crystal  symmetry  system  method  maximum change in position of a host atom [Å]
HfSSe  P3m1  neutral interstitial copper, 27-atom supercell  PBE+D3(BJ)  0.129
WMoSeTe3  P3m1  neutral interstitial lithium, 24-atom supercell  rev-vdW-DF2  0.096
GeBi2Se4  R3m  neutral germanium interstitial, 28-atom supercell  r2SCAN+rVV10  0.465
AgO  P42/mmc  neutral interstitial carbon, 32-atom supercell  DFT-PBE  1.416
SnGeSi10  P1  neutral interstitial lithium, 24-atom supercell  DFT-PBE  0.097
InScZnO4  R3m  neutral interstitial fluorine, 28-atom supercell  DFT-r2SCAN  0.292
NbS2  P63/mmc  neutral sulfur interstitial, 24-atom supercell  PBE+D3(BJ)  2.464
Na7Al3O8  P-1  neutral interstitial lithium, 36-atom supercell  DFT-r2SCAN  1.438
Ga3AlP4  Amm2  neutral aluminum interstitial, 32-atom supercell  DFT-PBE  2.311
LaGaSc2O6  R3  neutral oxygen interstitial, 40-atom supercell  DFT-PBE  0.795
CdMg2O3  I-4m2  neutral cadmium interstitial, 30-atom supercell  DFT-PBE  1.141
MoTe2  P21/m  neutral interstitial carbon, 24-atom supercell  r2SCAN+D3(BJ)  0.198
Hg5In2Te8  I-4m2  neutral Hg interstitial, 30-atom cell  DFT-PBEsol  0.409
LiHg3  P63/mmc  neutral interstitial boron, +1.2% biaxial strain in the (0001) plane, 24-atom supercell  DFT-PBEsol  0.145
W3MoS2Se6  Cm  neutral Mo interstitial, 24-atom cell  rev-vdW-DF2  1.038
GaAl2P2As  Imm2  neutral interstitial oxygen, 30-atom supercell  DFT-PBEsol  0.455
GaAlS3  P-1  neutral Li interstitial, 30-atom cell  DFT-PBEsol  1.585
WCoSi4  P4/mmm  neutral cobalt interstitial, 24-atom supercell  DFT-PBEsol  0.191
WO3  Pm-3m  neutral tungsten interstitial, 32-atom supercell  DFT-PBE  0.122
SrCu2O3  Cmmm  neutral interstitial lithium, 36-atom supercell  DFT-r2SCAN  0.153
NaSbSSe  R3m  neutral Sb interstitial, 28-atom cell  DFT-PBE  1.409
TaWCo6  P-6m2  neutral N interstitial, 24-atom cell  DFT-PBEsol  0.205
Pb3SSeTe  P3m1  neutral interstitial copper, 24-atom supercell  DFT-r2SCAN  0.195
hexagonal LiO  P63/mmc  neutral missing oxygen atom, 32-atom supercell  DFT-PBE  0.198
willemite-II Si3N4  I-43d  neutral nitrogen interstitial, 28-atom supercell  DFT-PBEsol  0.912
2H delafossite CuInO2  -  neutral interstitial hydrogen, 32-atom supercell  DFT-PBEsol  0.176
MoWSe4  P-6m2  neutral interstitial hydrogen, 24-atom supercell  PBE+D3(BJ)  0.055
t-ZrO2  -  neutral zirconium interstitial, 24-atom supercell  DFT-r2SCAN  0.192
YCdInO4  R3m  neutral oxygen interstitial, 28-atom supercell  DFT (LDA)  1.826
GeSi5  P3m1  neutral interstitial fluorine, 24-atom supercell  DFT-PBEsol  0.031
rock-salt TaC  Fm-3m  neutral carbon interstitial, 32-atom supercell  DFT-PBEsol  0.338
WMo3S2Se6  P3m1  neutral Se interstitial, 36-atom cell  PBE+D3(BJ)  1.414